Simulation summary

1. MnN$_{4}$H$_{8}$Cl$_{2}$ (C2/m, monoclinic): r²SCAN+rVV10 and HSE06 electronic permittivity 2.87, ionic permittivity 2.84, refractive index 1.69, birefringence 0.094, reflectance below the gap 0.066, electronic polarisability 13.2 Å³ per formula unit
2. SrNp2F12 (I4/mcm): DFT (r2SCAN) highest phonon frequency 599 cm-1, highest longitudinal phonon frequency at gamma 594 cm-1, mean phonon frequency 243 cm-1, Debye temperature of the mean phonon frequency 467 K, widest phonon gap 40 cm-1, zero point energy 45.2 meV/atom
3. KNaReH$_{9}$ (Pnma, orthorhombic), temp. 300 K: DFT (r2SCAN) median free path (heat carriers) 22 nm, median speed (heat carriers) 1.8 km/s, median lifetime (heat carriers) 13 ps
4. Lu$_{3}$Y$_{13}$O$_{24}$ (C2, monoclinic): DFT (r2SCAN) (remark: signs depend on the cell's orientation) second-harmonic coefficient (d23) 0.24 pm/V, second-harmonic coefficient (d16) -0.18 pm/V, second-harmonic coefficient (d22) -0.06 pm/V, second-harmonic coefficient (d14) 0.01 pm/V
5. CdZnTeSe (I2$_{1}$2$_{1}$2$_{1}$, orthorhombic): r²SCAN with spin–orbit coupling (remark: The undoped crystal's own electrons and holes change the coefficient by 10 μV/K or more up to 10¹⁸ per cm³ at 900 K, and the second set's often at heavier doping and lower temperature too. Those values hang on the gap, and on giving electrons and holes the same relaxation time. r2SCAN usually makes a gap too narrow. HSE06 gives these bands a gap of 1.41 eV) undoped Seebeck coefficient (600 K) -589 μV/K, undoped Seebeck coefficient (900 K) -391 μV/K
6. Al(IO$_{3}$)$_{3}$ (P6$_{3}$, hexagonal): DFT (r2SCAN) non-polar reference's energy above the crystal 467 meV/atom
7. Na$_{2}$Zn(PO$_{4}$)(OH) (P2$_{1}$/c, monoclinic): DFT (r2SCAN) isochoric specific heat at 298 K 0.759 J/(g K)
8. LiHoW$_{2}$O$_{8}$ (P2/c, monoclinic): DFT (r2SCAN) mean on site force constant (Li) 37 N/m, mean on site force constant (Ho) 220 N/m, mean on site force constant (W) 814 N/m, mean on site force constant (O) 265 N/m
9. Ag$_{2}$CdSnTe$_{2}$Se$_{2}$ (Fmm2, orthorhombic): HSE06 with spin–orbit coupling undoped conductivity over relaxation time (a, 300 K) 0.0015 ×10¹⁸ per Ω m s, undoped conductivity over relaxation time (a, 600 K) 0.12 ×10¹⁸ per Ω m s, undoped conductivity over relaxation time (a, 900 K) 0.68 ×10¹⁸ per Ω m s, undoped conductivity over relaxation time (b, 300 K) 0.00071 ×10¹⁸ per Ω m s, undoped conductivity over relaxation time (b, 600 K) 0.063 ×10¹⁸ per Ω m s, undoped conductivity over relaxation time (b, 900 K) 0.38 ×10¹⁸ per Ω m s
10. BaSrMnS3 (Pnma), at 600 K: r²SCAN+rVV10 cubic forces at classical thermal displacements percent of harmonic 27, four phonon percent of heat carrying phonons scattering 9, tunnelling percent of conductivity 15
11. K$_{3}$CrO$_{4}$ (Fmm2, orthorhombic), temp. 300 K: r²SCAN+U isochoric heat capacity 1.98 MJ/(m³ K)
12. ScNb3(PO4)6 (R3): DFT (r2SCAN) rms displacement along one axis at 0 K (Sc) 0.041 Å, rms displacement along one axis at 0 K (Nb) 0.032 Å, rms displacement along one axis at 0 K (P) 0.040 Å, rms displacement along one axis at 0 K (O) 0.062 Å
13. A15 Nb3Pt (Pm-3n): DFT (r2SCAN) mean phonon frequency (Nb) 156 cm-1, mean phonon frequency (Pt) 95 cm-1
14. Mn$_{2}$CrTaO$_{6}$ (R3, rhombohedral), temp. 300 K: r²SCAN+U lattice thermal conductivity 6.0 W/(m K), isotopically pure lattice thermal conductivity 6.0 W/(m K), lattice thermal conductivity in 100 nm grains 3.3 W/(m K), lattice thermal diffusivity 2.0 mm²/s, isochoric heat capacity 2.95 MJ/(m³ K), heat capacity weighted anharmonic linewidth percent of frequency 2.6
15. triclinic C₅H₈LiNO₄ (P1): r²SCAN and r²SCAN+rVV10 (remark: signs depend on the cell's orientation) Pockels coefficient (r12) -0.38 pm/V, Pockels coefficient (r13) 0.37 pm/V, Pockels coefficient (r42) 0.25 pm/V, Pockels coefficient (r33) -0.15 pm/V, Pockels coefficient (r23) 0.11 pm/V, Pockels coefficient (r51) -0.08 pm/V
16. Sr$_{2}$AgBiO$_{6}$ (P2$_{1}$/c, monoclinic): DFT (r2SCAN) isochoric specific heat at 298 K 0.349 J/(g K)